DFT results

AuMn2I8 (C2/m)
functional: r2SCAN+U+rVV10
density of states at the Fermi energy: 0.20 per eV per atom

Al3RuHf3Si2 (P-62m)
functional: DFT-r2SCAN
density of states at the Fermi energy: 0.55 per eV per atom

SrNiSiN (P4/nmm)
functional: DFT-r2SCAN
density of states at the Fermi energy: 0.34 per eV per atom

Ca2Ag4Al5 (Fmmm)
functional: DFT-r2SCAN
density of states at the Fermi energy: 0.26 per eV per atom

CuAg6Zn5 (Immm)
functional: DFT-r2SCAN
density of states at the Fermi energy: 0.26 per eV per atom

Pd4Ca4Si3 (C2/c)
functional: DFT-r2SCAN
density of states at the Fermi energy: 0.35 per eV per atom

AlGa3V12 (Pmmm)
functional: DFT-r2SCAN
density of states at the Fermi energy: 0.71 per eV per atom

Co8TiZr3 (R3m)
functional: DFT-r2SCAN
density of states at the Fermi energy: 0.61 per eV per atom

Mg3In4Ga (C2/m)
functional: DFT-r2SCAN
density of states at the Fermi energy: 0.37 per eV per atom

PtRhCr (I4mm)
functional: DFT-r2SCAN
density of states at the Fermi energy: 0.61 per eV per atom

SnMoTi2 (P4/mmm)
functional: DFT-r2SCAN
density of states at the Fermi energy: 0.48 per eV per atom

La2NiP2 (P63/mmc)
functional: DFT-r2SCAN
density of states at the Fermi energy: 0.27 per eV per atom